Calculated properties

1. Mg2NiO3 (P-3m1): r2SCAN+U mean Ni spin moment together with the spin it induces in its surroundings 2 μB
2. Cs2WBr2Cl4 (I4/mmm): r2SCAN+U+rVV10 mean W spin moment together with the spin it induces in its surroundings 2 μB
3. MgTiI4 (P2/m): r2SCAN+U+rVV10 mean Ti spin moment together with the spin it induces in its surroundings 2 μB
4. Gd(SO4)F (Pnma): r2SCAN meta-GGA mean Gd spin moment together with the spin it induces in its surroundings 7 μB
5. TiF3 (C2/c): r2SCAN+U mean Ti spin moment together with the spin it induces in its surroundings 1 μB
6. CaGd4ON4 (I4/m): r2SCAN meta-GGA mean Gd spin moment together with the spin it induces in its surroundings 7 μB
7. Cu2NiSbS4 (I-42m): r2SCAN meta-GGA mean Ni spin moment together with the spin it induces in its surroundings 1.11 μB
8. CuC10N4H4S4Cl2 (P-1): r2SCAN+rVV10 mean Cu spin moment together with the spin it induces in its surroundings 1 μB
9. WCrB2 (Amm2): r2SCAN meta-GGA (remark: With all its spins parallel, the crystal lies 65 meV per spin above this order in r2SCAN, which is far more than in the model. So its spins don't follow the model, and none of these values can be relied on) mean Cr spin moment together with the spin it induces in its surroundings 1.46 μB
10. Zr6VSb2 (P-62m): r2SCAN meta-GGA (remark: With all its spins parallel, the crystal lies 15 meV per spin above this order in r2SCAN, which is far less than in the model. So its spins don't follow the model, and none of these values can be relied on) mean V spin moment together with the spin it induces in its surroundings 1.46 μB
11. Rb3MgNi2F9 (P-3m1): r2SCAN+U mean Ni spin moment together with the spin it induces in its surroundings 2 μB
12. Cs2KMnF6 (I4/mmm): r2SCAN+U mean Mn spin moment together with the spin it induces in its surroundings 4 μB